HSE06 run on Yb2AgAuIn4 (space group No. 38), +3% strain along [010], no Poisson relaxation finished: calculated band gap = 0.00 eV
PET-OMAD-S (machine-learned potential) run on MgCd5ZnTe7 (space group No. 160), uniaxial [11-20] strain of -2% finished: energy relative to the unstrained cell = 1.735 meV/atom, uniaxial stress, positive in tension = -0.829 GPa
PBEsol+SOC run on In2CuMnS4 (space group No. 38) finished: magnetic moment = 0.52 μB/atom
r²SCAN run on BaSrHfS4 (space group No. 11) finished: hole mass (harmonic mean over directions) = 1.462 m_e
r2SCAN+D3(BJ) run on C4H12Br4FeP (space group No. 216), +1% (001) biaxial strain finished: largest spin moment on one atom = 3.861 μB, energy relative to the unstrained cell = 0.154 meV/atom, mean in-plane stress, positive in tension = 0.167 GPa
rVV10 run on C14N2H6SeS (space group No. 1) finished: lowest optical phonon at the zone centre (negative if imaginary) = 52.47 cm⁻¹
r²SCAN run on LaRu2GeSi (space group No. 107), +0.75% (001) biaxial strain finished: volume = 18.5 Å³/atom
rev-vdW-DF2 run on SeO2Cl2 (space group Fdd2), at 2 GPa finished: electron effective mass = 0.59 m_e
MACE-MPA-0 (machine-learned potential) run on FeGaZn (space group No. 47) finished: volume = 15.8 Å³/atom
MACE-MPA-0 (machine-learned potential) run on ZnCdHg3S2Te3 (space group Pm), +1% biaxial strain in the (001) plane, other dimensions held finished: energy relative to the unstrained cell = 1.733 meV/atom, mean in-plane stress, positive in tension = 0.866 GPa
MS-B86bl run on NpSi (space group P21/m), +1.5% biaxial strain in the (100) plane finished: magnetic moment = 0.00 μB/atom
WC run on Mg4CuGa (space group No. 97) finished: density of states within about 0.2 eV of the Fermi level = 0.363 states/eV per atom
r2SCAN+D3(BJ) run on C4H12Si (space group No. 62), under 8 GPa finished: electron effective mass = 0.58 m_e
HSE06 run on InGa3Al3As7 (space group R3m), -1.5% biaxial strain in the (0001) plane finished: electron effective mass = 0.09 m_e
vdW-DF3-opt1 run on Ba2Pd3Bi3 (space group No. 71) (remark: doubtful: it includes the strain energy of another functional's geometry) finished: formation energy = -0.66 eV/atom
PBEsol run on AlAgMo2O8 (space group No. 164) finished: static dielectric constant = 9.1